Formula & Theory & Remark & Thermodynamic threshold energy at 0 K [eV] \\
\hline
gas-phase dissociative ionization e⁻ + TiCpH2 → TiH2⁺ (rearranged) + Cp + 2 e⁻ & r²SCAN-D4//ωB97X-D3(BJ) & not checked against measurements & 10.92 \\
the gas-phase dissociative ionization e⁻ + PdCpF → PdF + Cp⁺ + 2 e⁻ & r²SCAN-D4//ωB97X-D3(BJ) & not checked against measurements; a ground state's spin is unsure & 10.82 \\
gas-phase dissociative ionization e⁻ + ZnMe(NEt2) → Zn(NEt2)⁺ + CH3 + 2 e⁻ & r²SCAN-D4//ωB97X-D3(BJ) & not checked against measurements & 10.03 \\
the gas-phase dissociative ionization e⁻ + SnHI → SnI⁺ + H + 2 e⁻ & r²SCAN-D4//ωB97X-D3(BJ) & not checked against measurements & 9.47 \\